{"compound": "NbCu3Po4", "space_group": "P-43m", "method": "r2SCAN meta-GGA", "crystallographic density D_x [g/cm³]": 8.20, "cohesive energy E_c [eV per atom]": 3.46}
{"compound": "Os2B3", "space_group": "P6_3/mmc", "method": "r2SCAN meta-GGA", "crystallographic density D_x [g/cm³]": 14.26, "energy relative to the most stable decomposition products [meV/atom]": 118, "cohesive energy E_c [eV per atom]": 7.12, "N(E_F) [per eV per atom]": 0.24, "expt.": "density 14.48 g/cm³ (hexagonal, theoretical density)"}
{"compound": "Be2SnO4", "space_group": "R-3", "method": "r2SCAN meta-GGA", "crystallographic density D_x [g/cm³]": 4.57, "energy relative to the most stable decomposition products [meV/atom]": 158, "cohesive energy E_c [eV per atom]": 5.52}
{"compound": "NaMg6AlGe3O13(OH)F", "space_group": "P-1", "method": "r2SCAN meta-GGA", "crystallographic density D_x [g/cm³]": 3.68}
{"compound": "Mo2O5", "space_group": "C2/m", "method": "r²SCAN+U", "crystallographic density D_x [g/cm³]": 4.68, "energy relative to the most stable decomposition products [meV/atom]": 42}
{"compound": "NaAg16Hg6RuSi8O32", "space_group": "C2", "method": "r2SCAN meta-GGA", "crystallographic density D_x [g/cm³]": 6.95, "energy relative to the most stable decomposition products [meV/atom]": 105, "cohesive energy E_c [eV per atom]": 4.15}
{"compound": "MnNi2Pd3", "space_group": "P-3m1", "method": "r2SCAN meta-GGA", "crystallographic density D_x [g/cm³]": 10.01, "cohesive energy E_c [eV per atom]": 4.30, "N(E_F) [per eV per atom]": 0.601}
{"compound": "Ga12Sn5SiO30", "space_group": "Amm2", "method": "r²SCANh", "crystallographic density D_x [g/cm³]": 5.80, "energy relative to the most stable decomposition products [meV/atom]": 91}
{"compound": "CdZn3CrON4", "space_group": "P1", "method": "r²SCAN+rVV10", "crystallographic density D_x [g/cm³]": 6.02, "energy relative to the most stable decomposition products [meV/atom]": 89, "cohesive energy E_c [eV per atom]": 3.69}
{"compound": "Ni8Zn3Ga3Sn10", "space_group": "R3m", "method": "r2SCAN meta-GGA", "crystallographic density D_x [g/cm³]": 8.02, "energy relative to the most stable decomposition products [meV/atom]": 39, "cohesive energy E_c [eV per atom]": 3.63, "N(E_F) [per eV per atom]": 0.34}
{"compound": "LiBiS2", "space_group": "Fd-3m", "method": "r²SCAN+rVV10", "crystallographic density D_x [g/cm³]": 5.47, "energy relative to the most stable decomposition products [meV/atom]": -9, "cohesive energy E_c [eV per atom]": 3.43}
{"compound": "CsY2CuSe4", "space_group": "Cmcm", "method": "r²SCAN+rVV10", "crystallographic density D_x [g/cm³]": 5.33, "energy relative to the most stable decomposition products [meV/atom]": -4, "cohesive energy E_c [eV per atom]": 4.81}